According to PBEsol ΔSCF on r2SCAN+rVV10 geometries, a Hf atom (in C12H33HfN4; bonded to 4 N, and to 2 O of the surface) of reacted Hf(NEtMe)4 (turned into C12H33HfN4 (with H from the slab, on Hf and O)) on hydroxylated monoclinic HfO2(-111), with 2.3 terminal OH, 2.3 bridging OH and 2.3 H2O per nm² (coverage 0.76 per nm²) (remark: its lab check passed, but had no case like this; other products may be lower; less sure for a transition metal in a compound) has a Hf 4f7/2 relative binding energy (substrate line set to zero) of -0.15 eV.